Computed values

Compound	Symmetry	System	Theory	Result
Co3Fe2O6	Pnnm	-	PBE+U	formation energy -1.3 eV/atom
tin ditelluride	Fd-3m	-1.5% biaxial strain in the (001) plane	DFT (LDA)	calculated band gap 0.0 eV